formula; space group; system; method; remark; lowest principal value of the saddle's elastic dipole less the ground state's orientation average (positive if it expands the crystal) [eV]; middle principal value of the saddle's elastic dipole less the ground state's orientation average (positive if it expands the crystal) [eV]; highest principal value of the saddle's elastic dipole less the ground state's orientation average (positive if it expands the crystal) [eV]
MnP-type NiSi; -; vacancy-mediated As diffusion on the Si sublattice, path: the lowest for long-range travel along one line; RPBE; not checked against measurements; 2.0; 4.9; 8.4
polar orthorhombic HfO2; Pca2_1; Fe(i) migration, path: the lowest for long-range travel along one line, charge +3; GGA-PBEsol; "a change of spin could lower the barrier; a rival form or path lies close; the supercell may bias an open shell's anisotropy; not checked against measurements"; -14.7; -7.0; 9.8
Mo; Im-3m; Cu migration by the vacancy mechanism, path: the lowest for long-range travel, on Mo's site, paired with a vacancy of Mo; RPBE; the same calculation in PBEsol missed its lab check; -3.9; 0.6; 2.0
B1 MgO; -; N(i) migration, path: the lowest for long-range travel, charge +1; HSE; "the supercell may bias an open shell's anisotropy; not checked against measurements"; -6.2; -3.5; 8.7
α-Al2O3; R-3c; Ru migration by the interstitial mechanism, path: the lowest for long-range travel within one plane, charge +1; HSE; "a rival form or path lies close; the supercell may bias an open shell's anisotropy; not checked against measurements"; -2.1; 6.0; 15.0
Ge-I; -; K(i) migration, path: the lowest for long-range travel, charge +1; r²SCAN; this method missed its lab check; -10.2; 8.1; 8.1
fcc Cu; -; C(i) migration, path: the lowest for long-range travel; r²SCAN; the same calculation in PBEsol missed its lab check; -4.3; -2.7; 12.3
Au; Fm-3m; N migration by the interstitial mechanism, path: the lowest for long-range travel; RPBE; the same calculation in PBEsol missed its lab check; -1.8; 0.6; 0.6
beta-Si3N4; -; Br(i) migration, path: the lowest for long-range travel along one line, charge +1; GGA-PBEsol; not checked against measurements; -11.5; -0.2; 6.0
monoclinic Ga2O3; -; vacancy-mediated Hf diffusion on the Ga sublattice, path: the lowest for long-range travel along one line, charge -2; GGA-PBEsol; "depends on the cell's size; not checked against measurements"; -7.2; -0.3; 15.3
4H-SiC; P6_3mc; Be(i) migration, path: the lowest for long-range travel within one plane, charge +2; GGA-PBEsol; not checked against measurements; -0.4; 2.3; 8.4
W; Im-3m; vacancy-mediated Ge diffusion on the W sublattice, path: the lowest for long-range travel; GGA-PBEsol; this method missed its lab check; -5.7; 3.1; 3.3
w-AlN; -; Au(i) migration, path: the lowest for long-range travel within one plane, charge -1; r²SCAN; "a rival form or path lies close; not checked against measurements"; -0.3; 4.1; 6.8
Ag; Fm-3m; O(i) migration, path: the lowest for long-range travel; r²SCAN; "a doubtful electronic state; the same calculation in PBEsol missed its lab check"; -3.6; 4.5; 4.5
bixbyite Sc2O3; -; H(i) migration, path: the lowest for long-range travel, charge +1; GGA-PBEsol; not checked against measurements; -1.4; 0.1; 4.4
bixbyite In2O3; -; vacancy-mediated N diffusion on the O sublattice, path: the lowest for long-range travel, charge +1; HSE; "a rival form or path lies close; not checked against measurements"; 1.5; 4.4; 8.4